First-principles data

According to r²SCAN+rVV10, Mo6SrTe6 (P-6) has an enthalpy of formation of -0.5 eV atom⁻¹.
According to the study of doping limits (r²SCAN+rVV10, against HSE06's band edges), wurtz-stannite MgCu2SiS4 has an upper limit of the Fermi level under n-type doping, measured down from the CBM of 2.04 eV and a p-type doping limit above the VBM of 0.14 eV.
According to r2SCAN, chlorine at an interstitial site in TaHf2C2 (C2/c) has a binding energy of a single interstitial Cl atom of 0.33 eV, a lattice volume expansion due to a single chlorine interstitial of 11.3 Å^3 and a change in total magnetic moment of the cell on adding one Cl atom of 0.00 Bohr magnetons.
At the HSE06 with spin-orbit coupling where it matters, over all directions level, wurtzite-kesterite ZnAg2SiS4 (carriers: electrons) shows a m_e* of 0.24 m0.
According to r2SCAN, Y3GdTe4I4 (Cmm2) has an enthalpy of formation of -1.7 eV atom⁻¹.
According to r²SCAN+rVV10, C2HN7O6 (P21/c) has a shear modulus G of 9 GPa and a Young's modulus of 22 GPa.
At the r²SCAN+rVV10 level, indium monoselenide (I4/mmm) shows an elongation of the crystal's equilibrium form of 1.49, an equilibrium morphology flatness of 1, a dominant facet family's share of the equilibrium crystal shape (ECS) area of 38 %, a weighted surface energy of the Wulff shape of 0.419 J/m2, a 5 nm particle formation energy of -0.533 eV atom⁻¹ and a Wulff crystal sphericity of 0.93.
At the r²SCAN+rVV10 level, PdSbTe (P213) shows a density ρ of 8.31 g/cm^3, a formation energy ΔE_cp relative to the most competing phases of -33 meV/atom, an atomisation energy per atom of 3.63 eV atom⁻¹ and a total DOS at the Fermi energy of 0.43 per eV per atom.